Computed values

Q: What does PBE give for Ag8SnSe6 (Pmn21) (+3% biaxial strain in the (001) plane, other dimensions held)?
A: The energy relative to the unstrained cell is 10.42 meV/atom and the mean in-plane stress, positive in tension is 2.227 GPa.

Task: estimate the MACE-MPA-0 (machine-learned potential) result for AsGaInN (R3m).
Answer: formation energy -0.10 eV per atom

Task: estimate the r2SCAN result for CoMnNi$_{2}$ (Pmmm) (remark: doubtful: it includes the strain energy of another functional's geometry).
Answer: formation energy -0.01 eV per atom

Q: What does PBE give for Br$_{2}$Cs$_{3}$O$_{2}$Rb$_{3}$ (Fmmm)?
A: The lattice constant a is 11.16 Å, the lattice constant b is 11.48 Å, the lattice constant c is 11.79 Å, the density is 3.721 g/cm³, the mean distance to the nearest neighbour is 3.081 Å and the shortest distance from Br to its first shell of neighbours is 4.004 Å.

Task: estimate the PBEsol result for C$_{5}$MoW$_{4}$ (Cm) (pressure: 20 GPa).
Answer: volume 9.8 Å³ per atom

Task: estimate the PBEsol result for Cu3Au-type InPt$_{3}$ (remark: doubtful: it includes the strain energy of another functional's geometry).
Answer: formation energy -0.38 eV per atom

Q: What does mBJ give for InO$_{3}$Sc (P6$_{3}$/mmc)?
A: The electron effective mass is 0.46 electron masses.

Task: estimate the PET-MAD-S 1.6 (machine-learned potential) result for Pt2Pd2GeSi (Cm) (-1.2% uniaxial strain along [010]).
Answer: volume 15.8 Å³ per atom

Task: estimate the r2SCAN result for Be3InPSb2 (P-6m2).
Answer: density of states within about 0.2 eV of the Fermi level 0.230 states/eV per atom

Q: What does r2SCAN give for As$_{2}$Be$_{2}$Ca (P$\bar{3}$m1)?
A: The lowest optical phonon at the zone centre (negative if imaginary) is 93.97 cm⁻¹.

Task: estimate the PBEsol result for MgAg2In (Fm-3m).
Answer: density of states at the Fermi level 0.201 states/eV per atom and mean Fermi velocity 14.32 10⁵ m/s

Task: estimate the PBEsol result for GaY2BN4 (P3m1) (remark: without LO-TO splitting).
Answer: highest zone-center phonon 1129 cm⁻¹

Task: estimate the HSE06@PBE result for Cd$_{2}$HgS$_{2}$Se (P3m1).
Answer: calculated band gap 0.94 eV

Experimentally, unstrained AlCuS2 (I-42d) has an electron mass of 0.12 m_e (single crystal, exciton reflectivity analysis).
Task: estimate the revPBE+D3(BJ) result for chalcopyrite AlCuS$_{2}$ (+2% [100] uniaxial strain).
Answer: electron effective mass 0.21 electron masses

Task: estimate the PBEsol result for a 2D form of OSn (uniaxial strain of +1.6% in the sheet plane, transverse to the shortest primitive vector).
Answer: ionization energy 5.50 eV

Q: What does optB86b-vdW give for HfPtS4 (P2/m) (+3% biaxial strain in the (100) plane)?
A: The calculated band gap is 0.59 eV.